Simulation summary

At the r²SCAN level, AsBaFFe in P4/nmm, #129 shows a me* of 0.92 m_e.